Computed values

Calculations on NdSb(100)/ZnSb2O6(100) with r²SCAN+rVV10 yield a shortest film–substrate distance of 2.13 Å and an interface dipole (ID) of -2.37 eV.

With r²SCAN+rVV10 with HSE06 band edges, we obtain for the BiOCl(001)/MgSe2(100) heterojunction a VBO (BiOCl − MgSe2) of -2.57 eV and a CBO (BiOCl − MgSe2) of -1.87 eV.

Calculations on the FeCo(110)/BeTe(110) interface with r²SCAN+rVV10 with HSE06 band edges (remark: this method failed a lab check: a barrier's change between two metals on one substrate) yield a Schottky barrier Φ_n of 1.08 eV and a Schottky barrier Φ_p of 1.30 eV.

With HSE06 + spin-orbit coupling, we obtain for the junction between Ga0.75In0.25Sb and Al0.4375In0.5625As grown on GaSb(001) a CBO (Al0.4375In0.5625As − Ga0.75In0.25Sb) of -0.274 eV, a VBO (Ga0.75In0.25Sb − Al0.4375In0.5625As) of 0.762 eV, a computed energy gap of Ga0.75In0.25Sb of 0.400 eV and a computed energy gap of Al0.4375In0.5625As of 0.887 eV.

With r²SCAN+rVV10, we obtain for Fm-3m TiN(100) on I-42d CuAlTe2(001) a shortest film–substrate distance of 2.98 Å and an interface dipole (ID) of -2.09 eV.

Calculations on SrN6(001)/monoclinic Ga2O3(100) with r²SCAN+rVV10 yield a work of interfacial separation of 0.478 J m⁻², a shortest film–substrate distance of 2.37 Å and an interface dipole (ID) of 0.662 eV.

Calculations on BeO(10-10)/Sr4As2O(110) with r²SCAN+rVV10 yield a work of interfacial separation of 0.821 J m⁻², a shortest film–substrate distance of 2.37 Å and an interface dipole (ID) of 1.40 eV.

With r²SCAN+rVV10 with HSE06 band edges, we obtain for I23 Bi12SiO20(100) on P21 HfZrO4(001) [ferroelectric hafnia (100)] a VBO (Bi12SiO20 − HfZrO4) of 0.611 eV and a CBO (Bi12SiO20 − HfZrO4) of -1.74 eV.

Calculations on CdBr2(0001) [4H polytype]/PtS(101) with r²SCAN+rVV10 yield a work of interfacial separation of 0.260 J m⁻², a shortest film–substrate distance of 3.39 Å and an interface dipole (ID) of -0.241 eV.

Calculations on the PbS(100)/ZnTe(110) heterojunction, fit 2 with r²SCAN+rVV10 with HSE06 band edges yield a VBO (PbS − ZnTe) of -0.103 eV and a CBO (PbS − ZnTe) of -1.69 eV.

With r²SCAN+rVV10, we obtain for Ni3N(0001)/BP(110) a shortest film–substrate distance of 2.02 Å and an interface dipole (ID) of -0.157 eV.

Calculations on Ba on Si(001) with r²SCAN with HSE06 band edges yield a Schottky barrier Φ_n of 0.0707 eV and a Schottky barrier Φ_p of 1.05 eV.